ωB97M-V//r2SCAN+rVV10 predicts that the reaction O-H* + HfCpCl3 → O-Hf(C5H5)Cl2* + HCl (HfCpCl3 = trichloro(cyclopentadienyl)hafnium) at a full inhibitor layer of acetic acid (bound by AcOH + OH* → C2H3O2* + H2O; 3.4 per nm²), less one molecule per cell, on non-crystalline SiO2 with 4.1 surface OH groups per square nanometer (in-plane cell area 1.45 nm²) (remark: not checked against measurements; one patch of a glass that a learned potential made; the slab has a lower form) has a transition-state energy (relative to the separated reactants) of -0.36 eV, an activation barrier (from the adsorbed state) of 0.67 eV, a shift of the transition-state energy by the inhibitor (inhibited less uninhibited surface, each at its best site) of -0.01 eV, a reaction energy (from the separated reactants to the adsorbed products) of -0.52 eV and a reaction energy (from the separated reactants to the separated products) of -0.22 eV.